Compound  Space group  Case  Theory  Result
HfMoN2  P-6m2  -0.8% biaxial strain in the (10-10) plane  DFT-PBE  near-Fermi-level density of states (DOS, window half-width ≈ 0.2 eV) 0.291 states/eV per atom; average Fermi velocity 2.322 10⁵ m/s
ZrV2N3  I4/mmm  on the lattice of ZrTi2N3  DFT (LDA)  near-Fermi-level density of states (DOS, window half-width ≈ 0.2 eV) 0.688 states/eV per atom
RbHgCl3  Pm-3m  on the lattice of KHgCl3  TPSS  near-Fermi-level density of states (DOS, window half-width ≈ 0.2 eV) 0.060 states/eV per atom
Si3CGe2  Imm2  +4.5% biaxial strain in the (001) plane, other dimensions held  rSCAN  near-Fermi-level density of states (DOS, window half-width ≈ 0.2 eV) 0.061 states/eV per atom